First-principles data

compound & system & theory & remark & result \\
\hline
bcc Ta & migration of the N interstitial, path: the lowest for long-range travel & RPBE & the same calculation in PBEsol missed its lab check & lowest principal component of the activation elastic dipole tensor, transition state minus the orientation average of the ground state (positive if the crystal expands) 0.9 eV; ΔP_2 (ΔP_1 ≤ ΔP_2 ≤ ΔP_3), principal values of the saddle-point elastic dipole minus the orientation-averaged ground-state dipole, positive = expansive 4.5 eV; largest principal value of the saddle-point elastic dipole tensor relative to the orientationally averaged ground-state dipole tensor (positive for lattice expansion) 4.5 eV \\
He + Mo system (two neutral atoms in free space) & lowest electronic state found, head-on collision, vs. center-of-mass energy & scalar-relativistic r2SCAN & not checked against measurements & minimum interatomic separation R_min in a collision at 1 eV 1.831 angstrom; minimum interatomic separation R_min in a collision at 3 eV 1.499 angstrom; minimum interatomic separation R_min in a collision at 10 eV 1.170 angstrom; minimum interatomic separation R_min in a collision at 30 eV 0.904 angstrom; minimum interatomic separation R_min in a collision at 100 eV 0.639 angstrom; minimum interatomic separation R_min in a collision at 300 eV 0.4435 angstrom \\